First-principles data

Ca2ScCuO6 (Fm-3m)
functional: MS2
remark: doubtful: it includes the strain energy of another functional's geometry
E_form: -2.07 eV atom⁻¹

Ba5Ca (Amm2), (010) surface, 6.4 Å film
functional: hybrid DFT (HSE06)
work function Φ: 2.38 eV

LiLaGe2 (Pnma), neutral La vacancy, 32-atom cell, from the pure elements
functional: r2SCAN+rVV10+SOC
remark: doubtful: it includes the strain energy of another functional's geometry
E_f: 3.87 eV

TaTi2SnS8 (C2/m), neutral S vacancy (site 2 of 4), 24-atom cell
functional: r2SCAN+D3(BJ)
average DOS within approximately ±0.4 eV of the Fermi level: 0.539 states/eV per atom